{"compound": "Cs2LaCeSe4", "space_group": "P-3m1", "method": "r²SCAN+rVV10", "ΔHf [eV atom⁻¹]": -2.1}